* Ba3Ir(CN)3 (P63/m, no. 176): DD-r2SCANH with spin-orbit coupling calculated energy gap 1.51 eV
* MgPd2Ag (Fm-3m, no. 225): DFT (r2SCAN) average formation energy E_f for a vacancy set 1.02 eV
* La3Rh6Sb5 (Pmmn): DFT (r2SCAN) net spin moment 0.00 Bohr magnetons per atom
* ZrTi2Ge (I-4), (110) surface: learned potential, on a structure that it relaxed and DFT didn't CO adsorption energy E_ads by machine-learned force field (MLFF-optimised geometry, not re-optimised with DFT) -2.94 eV
* Ca2CuZn2P3 (P63/mmc): hybrid DFT (HSE06) HSE06 hole complexity factor 2.1, smallest principal hole effective mass (HSE06) 0.24 m₀, m_h* in the heaviest direction (HSE06) 1.98 m₀, smallest HSE06 direct gap between the top two valence bands near the band edge 0.00 eV, assured hole complexity factor calculated with the HSE06 hybrid functional 2.1, assured hole DOS mass m_dh calculated with the HSE06 hybrid functional 0.56 m₀
* V4C3 (R-3m): DFT (r2SCAN) net spin moment 0.00 Bohr magnetons per atom
* Na2ZnSe2 (Ibam, no. 72): r2SCAN+rVV10 formation energy from the elements -1.10 eV atom⁻¹
* SrRh3P2(201) (C2/m, no. 12): DFT (r2SCAN) γ_surf 1.42 J/m2